Computed values

Crystal  Symmetry  Method  Remark  Enthalpy of mixing ΔH$_{mix}$ with respect to pure Fd$\bar{3}$m tin and Fd$\bar{3}$m carbon [meV atom⁻¹]
zinc-blende SnC  F-43m  HSE  doubtful: it includes the strain energy of another functional's geometry  774.5